Calculated properties

PBE-D3(BJ) gives AFI-structured SiO2 at a temperature of 250 K and a pressure of 1 bar an energy above the quartz form of 9.4 kJ/mol per T. PBE-D3(BJ) gives LAU-type GaPO4 at 193 K and 1 bar an energy above the quartz form of 11.9 kJ/mol per T. PBE-D3(BJ) predicts that AlPO4 with the CAN topology at 402 K and 8 bar has an energy above the quartz form of 10.4 kJ/mol per T.